Computed values

Si(100)-(2×1):H,OH with one of each on every dimer and all OH along the same edge of the row, O atom (in C5H2F6O2; bonded to H and C; accepting an H bond from O, donating an H bond to O) of reacted hexafluoroacetylacetone (enol) (inserted into a surface Si-Si bond), surface concentration Γ = 0.85 nm⁻²
functional: HSE06 ΔSCF on r²SCAN+rVV10 geometries
remark: not checked against measurements; other products may be lower
core-level O 1s binding-energy shift (relative to O bonded to H and C in gaseous Hhfac): -2.16 eV

IGZO (InGaZnO<sub>4</sub>) (space group P2/m), complex formed by a silicon dopant on a gallium site and a native oxygen interstitial, Ga and Zn ordered in rows, charge -1, on the O site with 2 Ga at 1.89 to 1.90 Å and 2 Zn at 1.99 to 2.34 Å, atom: O with 1 Si at 1.66 Å and 2 Zn at 1.93 to 2.09 Å, part of the defect
functional: r²SCAN ΔSCF
remark: such values missed their lab check
O 1s core-level shift with respect to the site-averaged pristine bulk value: -0.84 eV
initial-state O 1s binding-energy shift with respect to the O site average in the pristine crystal: -1.27 eV
screening contribution to the O 1s binding-energy shift vs. the oxygen site average in the pristine crystal: 0.43 eV

amorphous In-Ga-Zn oxide (In:Ga:Zn = 1:4:1), O atom (neighbours Ga at 1.83 Å (which has 4 O), Ga at 1.89 Å (4 O), Ga at 1.92 Å (4 O); 2.22 Å from the defect) at an O vacancy (charge +2; the missing O was bonded to 3 Ga; nearest metals Ga at 2.0 Å, Ga at 2.1 Å, Ga at 2.2 Å, Ga at 2.9 Å and Ga at 3.5 Å)
functional: r²SCAN ΔSCF
remark: not checked against measurements; a learned potential made the glass; includes a lasting rearrangement of the glass; without the cell's charged background, about 0.2 eV higher per unit of positive charge
ΔE<sub>B</sub>(O 1s) with respect to the pristine-film O average: 0.88 eV

amorphous In-Ga oxide (In:Ga = 1:2), O atom (neighbours Ga at 1.86 Å (which has 4 O), Ga at 1.91 Å (4 O), In at 2.16 Å (5 O)), defect-free, quenched sample 1
functional: HSE06 ΔSCF on r²SCAN geometries
remark: not checked against measurements; a learned potential made the glass
ΔE<sub>B</sub>(O 1s) with respect to the pristine-film O average: 0.48 eV

amorphous phase of In-Ga-Zn-O with 1:3:6 cation stoichiometry, O atom (neighbours Ga at 1.82 Å (which has 4 O), Ga at 1.84 Å (4 O), Zn at 2.12 Å (4 O); 2.24 Å from the defect) at an O vacancy (charge +2; the missing O was bonded to 1 Ga and 3 Zn; nearest metals Zn at 1.9 Å, Zn at 2.4 Å, Ga at 2.8 Å, Zn at 3.0 Å and Zn at 3.1 Å)
functional: LAK ΔSCF on r²SCAN geometries
remark: not checked against measurements; a learned potential made the glass; without the cell's charged background, about 0.2 eV higher per unit of positive charge
ΔE<sub>B</sub>(O 1s) with respect to the pristine-film O average: 0.53 eV

O/TiN(111) (1 ML in bulk-continuation N sites, 1/3 of the O present as OH), O atom (bonded to O, and to Ti of the surface; one of 2 alike) of intact adsorbed O2, surface concentration Γ = 1.08 nm⁻²
functional: RPBE ΔSCF on r²SCAN+rVV10 geometries
remark: not checked against measurements; an idealized termination; at best metastable, as a reacted form is lower; a bond of the surface opens
E<sub>B</sub>(O 1s) + Φ(adsorbate-free surface) − E<sub>B</sub>(O 1s of O bonded to 2 H in gas-phase H<sub>2</sub>O): -5.20 eV

m-hafnium oxide, fluorine dopant on an oxygen site, charge -1, on the O site with 3 Hf at 2.04 to 2.14 Å, atom: O with 3 Hf at 2.02 to 2.12 Å, 2.7 Å from the defect
functional: PBEsol ΔSCF on r²SCAN geometries
remark: such values missed their lab check
O 1s binding energy shift with respect to the corresponding site in the pristine bulk: -0.36 eV
O 1s core-level shift with respect to the site-averaged pristine bulk value: -0.59 eV

amorphous In-Ga-Zn oxide (In:Ga:Zn = 2:2:1), O atom (of those within 4 Å) whose 1s level changes most at interstitial H (charge -1)
functional: r²SCAN ΔSCF
remark: not checked against measurements; a learned potential made the glass; without the cell's charged background, about 0.2 eV higher per unit of positive charge; some sites aren't minima in HSE06; some sites include a lasting rearrangement of the glass; most sites probably have a lower form
O 1s XPS binding-energy shift from the element's average in the defect-free film (mean over the 3 sites 4-fold coordinated by In): -0.70 eV
mean core-level binding-energy shift ΔE<sub>B</sub> of O 1s (3 sites bonded to 1 In and 2 Ga, zero at the O average of the defect-free film): -0.20 eV
O 1s ⟨ΔE<sub>b</sub>⟩ over the 4 sites with bonds to 1 In, 1 Ga and 1 Zn (zero at the mean O binding energy of the film without defects): -0.43 eV

rutile tin dioxide, complex formed by a gallium dopant on a tin site and an interstitial hydrogen atom, charge 0, atom: O with 1 H at 0.98 Å, 2 Sn at 2.17 Å and 1 Ga at 2.24 Å, 1.0 Å from the defect
functional: PBEsol ΔSCF on r²SCAN geometries
remark: such values missed their lab check
O 1s XPS chemical shift relative to the defect-free host: 1.68 eV

α-quartz silica (space group P3<sub>2</sub>21), complex formed by an aluminum dopant on a silicon site and a vacant oxygen site, charge -1, atom: O with 1 Si at 1.58 Å and 1 Al at 1.74 Å, 1.7 Å from the defect
functional: PBEsol ΔSCF on r²SCAN geometries
remark: such values missed their lab check
O 1s XPS chemical shift relative to the defect-free host: -2.35 eV

pristine rhodium (111) substrate, O atom (bonded to C; O-C 1.19 Å) of intact adsorbed dicobalt hexacarbonyl tert-butylacetylene, surface concentration Γ = 1.01 nm⁻²
functional: r²SCAN ΔSCF on r²SCAN+rVV10 geometries
remark: not checked against measurements; at best metastable, as a reacted form is lower
core-level O 1s binding-energy shift (relative to O bonded to C in gaseous CCTBA, after adding the adsorbate-free surface's work function): -3.09 eV
initial-state part of the O 1s shift (relative to O bonded to C in gaseous CCTBA, after adding the adsorbate-free surface's work function): -0.29 eV
final-state (screening) part of the O 1s shift (relative to O bonded to C in gaseous CCTBA, after adding the adsorbate-free surface's work function): -2.80 eV

model 2 of an amorphous SiO<sub>2</sub> film on amorphous InGaZnO<sub>4</sub>, O atom (bonded to 1 Si at 1.58 Å and 1 In at 1.98 Å with an angle of 141°; 0.2 Å into the amorphous InGaZnO4 from the interface) in a stack
functional: PBEsol ΔSCF on HSE06 geometries
remark: atoms' shifts narrowly missed their lab check; one small model of the interface
O 1s XPS peak shift towards higher binding energy from the average position inside the amorphous InGaZnO<sub>4</sub>: 0.31 eV
initial-state shift ΔE<sub>B</sub> of the O 1s level relative to its mean in the interior of the amorphous InGaZnO<sub>4</sub>: -0.61 eV
final-state term of ΔE<sub>B</sub>(O 1s) relative to the mean line inside the a-InGaZnO<sub>4</sub>: 0.92 eV

anatase titanium dioxide, vacant oxygen site, charge +2, atom: O with 2 Ti at 1.80 Å, part of the defect
functional: r²SCAN ΔSCF
remark: such values missed their lab check
O 1s XPS chemical shift relative to the defect-free host: 0.34 eV
initial-state contribution to the O 1s core-level shift relative to the perfect crystal: 0.29 eV
screening contribution to the O 1s binding-energy shift with respect to the pristine crystal: 0.05 eV

A-lanthanum oxide, fluorine dopant on an oxygen site, charge +1, on the O site with 6 La at 2.73 Å, atom: O with 4 La at 2.31 to 2.46 Å, 5.1 Å from the defect
functional: PBEsol ΔSCF on r²SCAN geometries
remark: such values missed their lab check
O 1s binding energy shift with respect to the corresponding site in the pristine bulk: 0.20 eV
O 1s core-level shift with respect to the site-averaged pristine bulk value: 0.33 eV

amorphous phase of In-Ga-Zn-O with 5:1:6 cation stoichiometry, O atom (neighbours Zn at 2.06 Å (which has 4 O), In at 2.09 Å (4 O), In at 2.12 Å (5 O); 2.04 Å from the defect) at an O vacancy (charge +2; the missing O was bonded to 4 In; nearest metals In at 1.8 Å, In at 2.2 Å, In at 2.2 Å, In at 2.8 Å and In at 3.6 Å)
functional: LAK ΔSCF on r²SCAN geometries
remark: not checked against measurements; a learned potential made the glass; includes a lasting rearrangement of the glass; without the cell's charged background, about 0.2 eV higher per unit of positive charge
ΔE<sub>B</sub>(O 1s) with respect to the pristine-film O average: 0.24 eV

amorphous In-Ga-Zn oxide (In:Ga:Zn = 4:1:1), O atom (of those within 4 Å) whose 1s level changes most at interstitial H (charge -1)
functional: HSE06 ΔSCF on r²SCAN geometries
remark: not checked against measurements; a learned potential made the glass; without the cell's charged background, about 0.2 eV higher per unit of positive charge; some sites aren't minima in HSE06; some sites include a lasting rearrangement of the glass; most sites probably have a lower form
avg. ΔBE(O 1s) (16 sites, vs. mean O BE of the defect-free film): -0.37 eV
lowest of 16 site-resolved oxygen 1s binding-energy shifts, with the oxygen mean in the defect-free film taken as zero: -1.08 eV
O 1s core-level shift (CLS) from the mean O 1s BE of the defect-free film, maximum across 16 sites: 0.34 eV
mean core-level binding-energy shift ΔE<sub>B</sub> of O 1s (3 sites bonded to 2 In and 1 Zn, zero at the O average of the defect-free film): -0.77 eV
O 1s XPS binding-energy shift from the element's average in the defect-free film (mean over the 3 sites 4-fold coordinated by In): -0.11 eV